Calculated properties

Q: What does PBEsol+DMFT give for RuIrO$_4$ (P2$_1$) (SL with (m, n) = (2, 2))?
A: The max. long-lived d moment (PM state) is 0.419 μ_B, the maximum instantaneous local moment of a d shell is 1.595 μ_B and the quasiparticle mass renormalization is 1.236.

Q: What does GFN1-xTB (tight binding) give for GaInAs$_2$ (P3m1) (SL with (m, n) = (2, 2))?
A: The Debye temperature Θ$_D$ from the average sound velocity is 201.3 K.

Q: What does MACE-MPA-0+D3(BJ) (machine-learned potential) give for YLuNb2O8 (P-1) (2 + 2 superlattice)?
A: The formation energy per atom is -3.33 eV per atom.

Q: What does r2SCAN give for Hf4Ir3Rh3 (Cmmm) (1 + 1 superlattice)?
A: The average distance between Ir and its 14 nearest neighbours is 2.982 Å.